Computed values

PBE predicts that Ca2O6ScTa (P4/mmm, no. 123) (remark: without LO-TO splitting) has a highest zone-center phonon of 799 cm⁻¹.
r2SCAN predicts that AgCoSn2 (Pmn21, no. 31) has a density of states within about 0.2 eV of the Fermi level of 0.511 states/eV per atom.
Experiment gives CrSe (P63/mmc) a density of 6.1 g/cm³. PBE gives zinc-blende CrSe a density of 4.440 g/cm³, a mean distance to the nearest neighbour of 2.515 Å, a lattice constant a of 5.808 Å and a shortest distance from Cr to another atom of 2.515 Å.
PBE predicts that Ba4PbSn5O15 (P4/mmm) has an electron effective mass of 0.17 electron masses.
GLLB-SC predicts that ordered In0.5Ga0.5N (P3m1, no. 156) (ε = +1% along [0001], all other strain components zero) has a hole mass (harmonic mean over directions) of 0.347 m_e.
PBE predicts that ordered Ta0.4Nb0.6N (R-3m, no. 166) (under 5 GPa pressure) has a density of states within about 0.2 eV of the Fermi level of 0.452 states/eV per atom.
PBE+U predicts that Ga8Gd2Mn (P4/mmm, no. 123) has a magnetic moment of 1.1 μB per atom.
LDA predicts that CuF3Rb (Pm-3m, no. 221) has a volume of 13 Å³ per atom.
PET-MAD-S 1.6 (machine-learned potential) gives Cu2GeSTe2 (P3m1, no. 156) a volume of 20 Å³ per atom.
PET-MAD-S 1.6 (machine-learned potential) gives CaP2Zn2 (P-3m1, no. 164) ((0001)-plane biaxial strain: -2%) an energy relative to the unstrained cell of 7.974 meV/atom and a mean in-plane stress, positive in tension of -3.472 GPa.
PBEsol gives Ge3N8Zr3 (Imm2, no. 44) a density of 5.902 g/cm³, a mean distance to the nearest neighbour of 1.966 Å, a lattice constant a of 5.957 Å, a lattice constant b of 6.265 Å and a mean distance from the Zr site to its first shell of neighbours of 2.153 Å.
r²SCAN+D3(BJ) predicts that ordered In0.625Ga0.375S (P3m1, no. 156) has a formation energy of -0.7 eV per atom.